* Ni(Me-amd) adsorbed on Ni/Si-terminated NiSi(010) (axes b < a < c), Me-amd: N,N'-dimethylacetamidinate: rev-vdW-DF2 shortest bond from adsorbate Ni to surface Si 2.19 Å, shortest bond from adsorbate Ni to surface Ni 2.40 Å, shortest bond from adsorbate N to surface Si 1.85 Å, shortest bond from adsorbate N to surface Ni 2.05 Å, longest C-N bond length within the adsorbate 1.48 Å, C-C bond length within the adsorbate 1.50 Å